According to PBE, Mn2Sb (dimanganese antimonide) (space group P4/nmm) (remark: not the ground state) has a net magnetization of 1.7 μB/atom. Experimentally, Mn2Sb (P4/nmm) has a saturation moment per atom of 0.627 μB (tetragonal). At the PBE level, ZrVN2 (space group P4/mmm) (remark: not the ground state) shows a net magnetization of 0.3 μB/atom. At the PBE level, Fe2Ge3Si (space group Fmm2) (under +4.5% shear between [001] and [010]) shows a net magnetization of 0.0 μB/atom. According to PBE+U, Ba7FePt2O12 (space group R32) has a net magnetization of 0.2 μB/atom. At the PBEsol level, Ti2PbSnO6 (space group Pmm2) shows a net magnetization of 0.1 μB/atom. At the PBEsol level, MgMn4S6 (space group R-3) (-1.2% biaxial strain in the (0001) plane) shows a net magnetization of 0.0 μB/atom. At the r²SCAN level, Na4Li2Mn3O6 (space group C2/c) shows a net magnetization of 0.0 μB/atom. At the PBEsol level, KRbVF6 (space group F-43m) shows a net magnetization of 0.1 μB/atom. According to PBEsol, KTiS2 (space group R-3m) has a net magnetization of 0.2 μB/atom. At the WC level, RuCoPdNi (space group Pmmm) shows a net magnetization of 0.9 μB/atom. At the MS2 level, TaVSe5 (space group P2/m) shows a net magnetization of 0.0 μB/atom. At the PBEsol level, IrRh2Co9 (space group P-62m) shows a net magnetization of 1.4 μB/atom. According to LDA, Mn2PBr (space group P3m1) (keeping the Mn2PI lattice) has a net magnetization of 0.0 μB/atom. At the LDA level, FeCo3S8 (space group R-3) shows a net magnetization of 0.2 μB/atom. At the LDA level, MnFeBr6 (space group R3) (+1.2% biaxial strain in the (0001) plane) shows a net magnetization of 0.1 μB/atom. According to PBE, AlMn (space group P4/mmm) (remark: not the ground state) has a net magnetization of 0.0 μB/atom.